Computed values

r²SCAN+rVV10 on rescaled r²SCAN geometries predicts that interstitial nitrogen (N_{i}) in V2AlC (P6_3/mmc, hexagonal) (under 1 bar of N2, if no compound forms) (remark: not checked against measurements; beyond the dilute limit, so only a formal value) has a log10 of the solubility in N atoms per host atom (100 °C) of 7.0, a log10 of the solubility in N atoms per host atom (400 °C) of 1.5 and a log10 of the solubility in N atoms per host atom (800 °C) of -0.9.